First-principles data

compound; symmetry; system; functional; DOS within ~0.2 eV of EF [states/eV per atom]
Ti2WRu (110) surface; #123; 6.5 Å thick layer; DFT-r2SCAN; 1.383